Calculated properties

Within HSE06, the (1 0 0) surface plane of VIr$_{5}$ (Cmmm) (3.8-Å-thick slab) is found to have a DOS within ~0.2 eV of E$_{F}$ of 1.057 states/eV per atom.
The (100) surface of SrPt2ZnGe (I-4m2) (10.8 Å film) was studied in r2SCAN+SOC, where its DOS within ~0.2 eV of E$_{F}$ equals 0.447 states/eV per atom.
LuCoH$_{3}$ (Cmcm) was studied in r2SCAN+rVV10, where its DOS within ~0.2 eV of E$_{F}$ equals 0.180 states/eV per atom.
Within PBEsol+SOC, SmCo2Ge2 (I4/mmm, #139) is found to have a DOS within ~0.2 eV of E$_{F}$ of 2.059 states/eV per atom, a maximum local spin moment of 5.324 Bohr magnetons and a largest absolute orbital contribution to an atom's magnetic moment of 1.794 Bohr magnetons.
Within r2SCAN, the (100) surface of NbW4Mo (C2/m) (3.9 Å film) is found to have a DOS within ~0.2 eV of E$_{F}$ of 0.877 states/eV per atom.
Within PBEsol, Ti$_{2}$ZnAl (P4/mmm) is found to have a DOS within ~0.2 eV of E$_{F}$ of 0.946 states/eV per atom, a ⟨v$_{F}$⟩ of 2.687 10⁵ m/s, a shear modulus (VRH average) of 57.73 GPa, an aggregate Young's modulus Y (VRH) of 149.5 GPa, a C$_{11}$ of 159.3 GPa and a C$_{12}$ of 99.75 GPa.
A (110) film of Ta3MnRu2 (about 9 Å thick, with V for the outermost Mn) was studied in PBEsol, where its DOS within ~0.2 eV of E$_{F}$ equals 1.060 states/eV per atom, its spin polarization near the Fermi level equals -6.38 % and its maximum local spin moment equals 0.378 Bohr magnetons.
Within r2SCAN+D3(BJ), AsP (C2/m) is found to have a DOS within ~0.2 eV of E$_{F}$ of 0.174 states/eV per atom and a ⟨v$_{F}$⟩ of 6.102 10⁵ m/s.
Within rev-vdW-DF2, the (0 1 0) surface plane of Sr$_{5}$Ca$_{2}$ (C2/m) (8.7-Å-thick slab) is found to have a DOS within ~0.2 eV of E$_{F}$ of 1.190 states/eV per atom.
The (0 0 1) surface plane of Sc$_{2}$Ni$_{6}$Si (C2/m) (10.7-Å-thick slab) was studied in r2SCAN, where its DOS within ~0.2 eV of E$_{F}$ equals 0.570 states/eV per atom.
Within PBEsol, the (1 0 0) surface plane of AgAl$_{3}$ (P4/nmm) (7.2-Å-thick slab) (remark: doubtful) is found to have a DOS within ~0.2 eV of E$_{F}$ of 0.458 states/eV per atom.
The (001) surface of NbGa (I41/amd) (4.9 Å film) was studied in LDA, where its DOS within ~0.2 eV of E$_{F}$ equals 0.357 states/eV per atom.
Within optPBE-vdW, Y$_{3}$Ni$_{2}$Si$_{2}$ (Immm) is found to have a DOS within ~0.2 eV of E$_{F}$ of 0.761 states/eV per atom.
The (100) surface of UFe2CSi (Cmcm) (7.3 Å film) was studied in LDA, where its DOS within ~0.2 eV of E$_{F}$ equals 1.444 states/eV per atom, its spin polarization near the Fermi level equals 30.11 % and its maximum local spin moment equals 1.532 Bohr magnetons.
The (1 0 0) surface plane of La$_{2}$Al$_{2}$Ge (Cmcm) (8.2-Å-thick slab) was studied in PBEsol (remark: doubtful: the cells may differ in a second way, such as a distortion that only some of them made, so their differences needn't come from the stated change), where its DOS within ~0.2 eV of E$_{F}$ equals 0.604 states/eV per atom.
Within PBEsol, a (0001) film of Mn2Ga2Sn (about 15 Å thick (on the ordered crystal's own axes), with Al for the outermost Ga) is found to have a DOS within ~0.2 eV of E$_{F}$ of 0.683 states/eV per atom, a spin polarization near the Fermi level of -36.96 % and a maximum local spin moment of 2.614 Bohr magnetons.